When layered hexagonal GaN co-doped with 16.7 cat% Mg and 16.7 cat% Zr, held flat (in-plane lattice fixed to that of wurtzite (0001) at 0% biaxial strain, one Ga₃₂Mg₈Zr₈N₄₈ special quasirandom structure) is calculated with HSE06 on r2SCAN+rVV10 geometries (remark: this method missed its lab check), the calculated electronic band gap (counting any defect levels) is 2.51 eV.